{"compound": "a-Al₂O₃ (7.2 OH/nm²)", "system": "C atom (in C16H41HfN4; bonded to 2 H, N and C; C-N 1.47 Å, C-C 1.53 Å) of reacted Hf(NEt2)4 (turned into C16H41HfN4 (with H from the slab, on O)), at a coverage of 0.45/nm²", "method": "r2SCAN+rVV10", "remark": "one small patch, and a learned potential made the glass; the surface is metastable, as it has a lower form; other products may be lower", "shortest bond length C-H [Å]": 1.09, "longest bond length C-H [Å]": 1.10, "height above the adsorbate-free surface's top heavy atom [Å]": 2.9}
{"compound": "bare β-Ga₂O₃ (010) surface", "system": "C atom (in C2H6Ga; bonded to 3 H and Ga; C-Ga 1.94 Å) of reacted GaMe3 (split into C2H6Ga (on O) and CH3 (on Ga)), at a coverage of 0.73/nm²", "method": "r2SCAN+rVV10", "remark": "the surface is metastable, as it has a lower form; other products may be lower", "shortest bond length C-H [Å]": 1.09, "longest bond length C-H [Å]": 1.10, "height above the adsorbate-free surface's top heavy atom [Å]": 2.5}